According to r²SCAN, La3MgAg (Cmcm) has a volume of 31.4 Å³ per atom.

At the r²SCAN level, F4 Fr1 K1 (C2/c, #15) shows an electrons per atom (filled shells, K 3p) of 6.0, a band centre from the valence band top (filled shells, K 3p) of -9.10 eV, an electrons per atom (filled shells, F 2p) of 5.4 and a band centre from the valence band top (filled shells, F 2p) of -0.90 eV.

At the r2SCAN+U level, Co3 Nb1 O16 P4 (Pm, #6) shows an elastic constant (C46) of -5.6 GPa.

According to HSE, MgPo (F-43m) has a calculated least direct gap of 1.88 eV, a calculated band gap with spin-orbit coupling of 1.07 eV and a calculated least direct gap with spin-orbit coupling of 1.07 eV.

At the r2SCAN+rVV10 level, AuO (C2/m) shows an elastic constant (C11) of 53.7 GPa, an elastic constant (C12) of 35.8 GPa, an elastic constant (C13) of 65.4 GPa, an elastic constant (C22) of 222 GPa, an elastic constant (C23) of 68.8 GPa and an elastic constant (C33) of 151 GPa.

According to r²SCAN, MnCu4Au5 (P4/mmm) has a volume of 14.9 Å³ per atom.

At the r²SCAN level, Pr2Co5B2 (Cmcm) shows a states at the Fermi level of 0.46 per eV per atom.

At the r²SCAN level, Pt2 Rh1 Ru1 (R3m, #160) shows a unscreened plasma energy of free electrons of 7.59 eV, a least unscreened plasma energy over polarisations of 6.19 eV, a plasmonic quality −ε1/ε2 at 633 nm of 1.1, a sunlight absorbed by an opaque piece of 18 %, a daylight through a 10 nm film of 11 % and a width of hyperbolic range of 0.00 eV.

According to r2SCAN+rVV10, C24H26N4Ni2O16 (P-1, #2) has a mean Bader basin volume (N) of 11.6 Å³, a mean Bader basin volume (H) of 3.9 Å³, a mean Bader basin volume (Ni) of 9.6 Å³, a mean Bader basin volume (C) of 9.5 Å³ and a mean Bader basin volume (O) of 17.0 Å³.

At the r²SCAN level, La2 Pd1 Zn7 (P-4m2, #115) shows a resistivity times mean free path along worst axis of 22.3 ×10⁻¹⁶ Ω m².

At the r²SCAN level, the 99Ru Mössbauer parameters of Ge1 Nd1 Ru1 (P4/nmm, #129) shows an isomer shift against Ru metal (Ru) of -0.40 mm/s, a quadrupole coupling (Ru) of 0.26 mm/s, a field gradient Vzz (Ru) of 3.35 ×10²¹ V/m² and a field gradient's asymmetry (Ru) of 0.00.

At the r²SCAN level, Ge2 Mn1 Rh3 (P63/mmc, #194) shows a resistivity times mean free path along worst axis of 28.6 ×10⁻¹⁶ Ω m².

At the r²SCAN level, Ca1 Cu4 Ga2 Zn1 (R-3m, #166) shows a permittivity at 633 nm (ε1) of -16 and a permittivity at 633 nm (ε2) of 12.

At the r²SCAN level, Sc1 Si3 (Cmcm, #63) shows a nearest neighbours (Si–Si) of 2.35 Å and a nearest neighbours (Sc–Si) of 2.76 Å.

At the r2SCAN+U level, tetragonal BiCoO3 (P4mm, #99) shows an electron mass (in the ab plane) of 6.7 m_e and an electron mass (along c) of 2.0 m_e.

At the r2SCAN+rVV10 shifted to the HSE06 gap level, Co1 Ni1 P2 S6 (C2, #5) shows a refractive index at 589 nm (perpendicular to the ab plane) of 2.36, a refractive index at 589 nm (along b) of 2.84 and a refractive index at 589 nm (along a) of 2.86.